* In3ZnSr3 in No. 12: r2SCAN (remark: metallic, and in good metals electrons carry most of the heat) Pugh's ratio B/G 2.04, longitudinal speed of sound 3.33 km s⁻¹, transverse acoustic velocity 1.81 km s⁻¹, mean sound velocity vm 2.02 km s⁻¹, Debye characteristic temperature 190 K, theoretical minimum κL 0.38 W/(m K)
* GaZnCuMg3Y3 in No. 174: r2SCAN (remark: metallic, and in good metals electrons carry most of the heat) Pugh's ratio B/G 1.77, longitudinal speed of sound 4.95 km s⁻¹, transverse acoustic velocity 2.81 km s⁻¹, mean sound velocity vm 3.12 km s⁻¹, Debye characteristic temperature 331 K, theoretical minimum κL 0.74 W/(m K)
* Ni2Fe3W(PO4)6 in R3: r2SCAN+U Pugh's ratio B/G 2.45, longitudinal speed of sound 7.50 km s⁻¹, transverse acoustic velocity 3.86 km s⁻¹, mean sound velocity vm 4.32 km s⁻¹, Debye characteristic temperature 561 K, theoretical minimum κL 1.6 W/(m K)
* Ni7Mg in No. 225: r2SCAN (remark: metallic, and in good metals electrons carry most of the heat) Pugh's ratio B/G 2.07, longitudinal speed of sound 6.03 km s⁻¹, transverse acoustic velocity 3.27 km s⁻¹, mean sound velocity vm 3.65 km s⁻¹, Debye characteristic temperature 488 K, theoretical minimum κL 1.4 W/(m K)